Computed values

DFT-PBE run on NaAgTa2S6 (C2/m, No. 12), point defect Hf_Ta, 1 in 6 finished: a-axis length = 14.44 angstrom, lattice constant b = 3.442 angstrom, c-axis lattice parameter = 7.885 angstrom, ⟨d⟩ from the doped site to its 8 NNs = 2.632 angstrom, volume change per atom = 0.512 %
PBE+D3(BJ) run on NbWMo2S8 (P-6m2), Sc substituting for Mo, 1 in 8 finished: a-axis length = 3.214 angstrom, c-axis lattice parameter = 23.94 angstrom, ⟨d⟩ from the doped site to its 6 NNs = 2.481 angstrom, volume change per atom = 1.058 %
DFT-PBE run on orthorhombic dicobalt carbide, point defect N_C, under +3.6% of biaxial strain in the (001) plane, 12.5% N finished: a-axis length = 4.516 angstrom, lattice constant b = 4.519 angstrom, c-axis lattice parameter = 2.790 angstrom, ⟨d⟩ from the doped site to its 6 NNs = 1.901 angstrom, volume change per atom = 0.052 %
DFT-PBE run on Ni3Sn (P63/mmc) finished: a-axis length = 5.312 angstrom, c-axis lattice parameter = 4.258 angstrom [measured: a = 5.296 Å (Mg3Cd type, LT, annealed at 700 °C, in Ni-P-Sn multiphase sample, XRD)]